Calculated properties

Ra₂MnNbO₆ (radium manganese niobium oxide) in #139 / r2SCAN + spin-orbit coupling / Mn orbital moment for magnetization along the c axis: -0.025 Bohr magnetons / orbital magnetic moment of manganese with spins along [1 1̄ 0]: -0.003 Bohr magnetons
UNb₂O₇ (uranium niobium oxide) in #63 / r2SCAN+U / B/G: 3.24 / compressional wave velocity: 6.34 km/s / transverse sound velocity: 2.97 km/s / average sound velocity: 3.34 km/s / Debye characteristic temperature: 422 K / minimal lattice thermal conductivity (k_min): 1.2 W m⁻¹ K⁻¹